Fe2CoAl4 (#139) / r2SCAN meta-GGA / bulk modulus 130 GPa
Cr2Rh5 (C2/c), (31-2) surface / r2SCAN meta-GGA / surface formation energy 2.31 J/m2
GdFeAl4(001) slab (#51) / r2SCAN meta-GGA / surface formation energy 1.24 J/m2
K2Cu3Ge5O14 (#2) / r2SCAN+U / calculated minimum direct band gap 2.31 eV
MgZn3O4 (Cm), (010) surface / r2SCAN meta-GGA / surface formation energy 1.26 J/m2
MoSi2-type Ti2Zn / the RPA on formation and cohesion (on r2SCAN's orbitals) / cohesive energy E_coh from ACFDT-RPA 3.60 eV per atom
CsPO3 (P21/c) / r2SCAN meta-GGA / volumetric mass density 3.77 g/cm³ / energy relative to the most stable decomposition products -74 meV atom⁻¹ / cohesive energy 4.97 eV per atom
Fe3AlC (#166) / r2SCAN meta-GGA / volumetric mass density 6.18 g/cm³ / energy relative to the most stable decomposition products 118 meV atom⁻¹ / cohesive energy 5.07 eV per atom / density of states at the Fermi level 0.64 per eV per atom
InV4Te8 (F-43m) / r2SCAN+DMFT at 600 K with a fixed double counting / DMFT magnetic-ion character of the band-edge states (lesser of the two edge values, 0 if there is no gap or a broad band defines it) 0.00 %
SrIr2O6 (#162) / r2SCAN meta-GGA / volumetric mass density 7.46 g/cm³ / energy relative to the most stable decomposition products 13 meV atom⁻¹ / cohesive energy 5.08 eV per atom
Co10RuB3 (#225) / r2SCAN meta-GGA / heat of formation -0.05 eV per atom
CdAl2O(BO3)2(0001) slab (#155) / r2SCAN meta-GGA / surface formation energy 0.95 J/m2
Sc4SnS2 (#63) / r2SCAN meta-GGA / volumetric mass density 4.19 g/cm³ / energy relative to the most stable decomposition products 19 meV atom⁻¹ / cohesive energy 5.09 eV per atom / density of states at the Fermi level 0.61 per eV per atom
RbHSeO3 (P-1) / r2SCAN meta-GGA / bulk modulus 21 GPa
LaPtSb (#216) / r2SCAN meta-GGA / e33,max 0.25 C m⁻² / d33,max 7.2 pC/N / g33,max 38.0 mV m/N / highest piezoelectric charge constant in shear 12.5 pC/N / hydrostatic piezoelectric coefficient dh 0.0 pC/N / maximum thickness-mode coupling k_t² for longitudinal bulk acoustic waves 0.3 %
Ba8P5H (#82) / diffusion Monte Carlo on cohesion (with LDA's fixed nodes, against r2SCAN+rVV10) / DMC correction to the cohesive energy -0.30 eV per atom
Ag2MgSiSe4 (#82) / r2SCAN meta-GGA / ε_inf 6.18
KSnSb (#186) / r2SCAN meta-GGA / heat of formation -0.44 eV per atom
half-Heusler LiMgSb (F-43m) / the relaxation of a second structure type (r2SCAN) / calculated Kohn–Sham gap of the ZrBeSi-type polymorph relative to the original structure -1.53 eV / change in volume ΔV/V0 upon adopting the ZrBeSi prototype structure -8.7 %
CuCd2GaSe4 (#121) / r2SCAN meta-GGA / calculated bandgap energy 0.54 eV
CuAu-I ordered InGaAs2 (P-4m2) / G0W0 with spin-orbit coupling / calculated bandgap energy 0.60 eV [expt.: Ga0.5In0.5As (alloy): band gap 0.8 eV (polycrystal, 100 K, direct, n = 5e16 to 2.5e18 cm-3, photoconductivity)]
Ba4Fe4O11 (P1) / r2SCAN+U / max. atomic moment 3.86 μ_B / net magnetization 0.12 T / ferromagnetic stabilization energy relative to the lowest competing magnetic order -94 meV per magnetic atom
TiZn2Sn (P4/mmm), (111) surface / r2SCAN meta-GGA / vacuum work function 4.42 eV
Fe5Si(11-20) slab (#164) / r2SCAN meta-GGA / surface formation energy 2.27 J/m2
SbAsTe3 (#12) / r2SCAN+rVV10 / heat of formation -0.05 eV per atom
K2ZnSiTe4 (#121) / HSE06 hybrid DFT / calculated minimum direct band gap 1.85 eV
GaVO3 (#194) / r2SCAN+U (remark: the magnetic order is undecided) / magnetic moment 0.40 μB per atom
Mn4Co5Ga (#166) / r2SCAN meta-GGA (remark: the magnetic order is undecided) / max. atomic moment 3.16 μ_B / net magnetization 0.00 T / unsigned degree of spin polarisation at EF 0.00 % / ferromagnetic stabilization energy relative to the lowest competing magnetic order -2 meV per magnetic atom
Zr8Bi(221) slab (#63) / r2SCAN meta-GGA (remark: perhaps lowered by a distortion) / surface formation energy 1.38 J/m2
SnI2Br2 (C2/c), (102) surface / r2SCAN+rVV10 / surface formation energy 0.11 J/m2
CdS2O3·2H2O (#14) / r2SCAN+rVV10 / volumetric mass density 3.18 g/cm³ / energy relative to the most stable decomposition products 39 meV atom⁻¹ / cohesive energy 3.72 eV per atom
Fe6CoGe (R-3m) / r2SCAN meta-GGA / V/N 11.8 A^3/atom